amorphous SiO2 with 4.1 OH per nm², reaction [C2H3O2]* + CoCp(CO)2 → [C2H3O2]Co(C5H5)(CO)* + CO (CoCp(CO)2 = dicarbonyl(cyclopentadienyl)cobalt) at a full inhibitor layer of acetic acid (bound by AcOH + OH* → C2H3O2* + H2O; 3.4 per nm²), 1.45 nm² cell, gas at 10 Pa by transition-state theory on optB88-vdW//r²SCAN+rVV10 (remark: not checked against measurements; an unconfirmed saddle; one patch of a glass that a learned potential made; the slab has a lower form; with estimated vibrations) → Arrhenius activation energy for reaction from the adsorbed state (250 °C) 1.83 eV, log10 of the first-order rate constant for reaction of the adsorbed species, in s⁻¹, at 250 °C -4.8, lg(k_rev/s⁻¹), T = 250 °C 11.8, log10 of the probability of reaction per gas-surface collision at 250 °C -15.9
clean (111) facet of Cu, reaction Ru(PhEt)(Et-chd) → Ru(Et-chd)* + PhEt* (Ru(PhEt)(Et-chd) = (1-ethyl-1,4-cyclohexadiene)(ethylbenzene)ruthenium), 1.48 nm² surface unit cell, gas-phase pressure of 10 Pa by transition-state theory on rev-vdW-DF2//r²SCAN+rVV10 (remark: this method missed its lab check on sticking probabilities; the saddle may be that of another motion) → Arrhenius activation energy for reaction from the adsorbed state (250 °C) 0.89 eV, log10 of the first-order rate constant for reaction of the adsorbed species, in s⁻¹, at 250 °C 4.2, lg(k_rev/s⁻¹), T = 250 °C 0.9, log10 of the site-normalized forward reaction rate in s⁻¹ at 250 °C, treating the reaction as irreversible -1.0
clean (110) facet of W, reaction [C6H5N]H* + AlMe2(OiPr) → [C6H5N]AlMe(OiPr)* + CH4 (AlMe2(OiPr) = isopropoxodimethylaluminium) at a full inhibitor layer of aniline (bound by aniline → C6H6N* + ½ H2; 2.7 per nm²), 1.48 nm² surface unit cell, gas-phase pressure of 10 Pa by transition-state theory on r²SCAN+rVV10 (remark: not checked against measurements; with estimated vibrations) → Arrhenius activation energy for reaction from the adsorbed state (250 °C) 1.28 eV, log10(A / s⁻¹) for the reaction from the adsorbed state at 250 °C 13.1, log10 of the first-order rate constant for reaction of the adsorbed species, in s⁻¹, at 250 °C 0.7, lg(k_rev/s⁻¹), T = 250 °C -0.1, log10 of the probability of reaction per gas-surface collision at 250 °C -6.0
amorphous HfO2 with 6.7 OH per nm², reaction O-H* + HfCp(OMe)3 → O-Hf(C5H5)(OMe)2* + MeOH (HfCp(OMe)3 = (cyclopentadienyl)trimethoxohafnium) at a full inhibitor layer of acetic acid (bound by AcOH + OH* → C2H3O2* + H2O; 6.7 per nm²), less one molecule per cell,, 1.19 nm² cell, gas at 10 Pa by transition-state theory on rev-vdW-DF2//r²SCAN+rVV10 (remark: not checked against measurements; a spectator ligand has slipped on or left its metal; an unconfirmed saddle; one patch of a glass that a learned potential made; other bonds change too; with estimated vibrations) → Arrhenius activation energy for reaction from the adsorbed state (250 °C) 0.79 eV, log10 of the first-order rate constant for reaction of the adsorbed species, in s⁻¹, at 250 °C -0.6, lg(k_rev/s⁻¹), T = 250 °C 10.0, log10 of the probability of reaction per gas-surface collision at 250 °C -13.9